Calculated properties

WMoTe4 (Pmn21) by LDA => V/N 24.0 Å3/atom
trigonal ordered VSSe0.5Te0.5 (No. 156) by PBE+D3(BJ) => V/N 18.9 Å3/atom
tetragonal AuPt (No. 123) by PBEsol => θD from elastic constants 187.8 K
SiGe3 (P-6m2), -1% uniaxial strain along [1-100] by PBEsol => a 3.940 Å, cell length c 13.04 Å, theoretical density 4.633 g/cc, average nearest-neighbor distance ⟨dNN⟩ 2.411 Å, minimum first-shell distance around Ge 2.412 Å, largest Ge–ligand distance in the first coordination shell 2.470 Å
MgCr6Al2GaAs3 (P-6m2), -1% biaxial strain in the (0001) plane by LDA => calculated energy gap 0.00 eV
iridarsenite (iridium diarsenide) by r2SCAN+SOC => calculated energy gap 0.85 eV; vs observed: optical gap = 1.0 eV (arsenopyrite type, powder, 298 K, approximate value, diffuse reflectance)
Cs2NaAlH6 (Fm-3m) by PBE => calculated min. direct gap 2.763 eV
tetragonal Co2MnNi (No. 123) by PBEsol => formation energy from the elements 0.02 eV/atom
tetragonal Co3Fe2Pt3 (No. 99) by PBE => density of states within about 0.2 eV of the Fermi energy 0.774 states/eV per atom, spin polarisation near the Fermi level -44.75 %, largest local magnetic moment (spin contribution) 2.932 μB
cubic InN (indium nitride) (No. 216), (001) plane strained biaxially by -1.5% by LDA => calculated energy gap 0.00 eV; vs observed: unstrained InN (zincblende, F-43m): band gap = 0.61 eV (direct)
tetragonal GeO4Ti (No. 113), (001) plane strained biaxially by -2.25% by CHGNet 0.3.0+D3(BJ) (machine-learned potential) => strain energy Es 10.27 meV per atom, average in-plane stress (σxx + σyy)/2 (tensile > 0) -7.624 GPa
WReS4 (P-6m2) by PBE+D3(BJ) => formation energy from the elements -0.67 eV/atom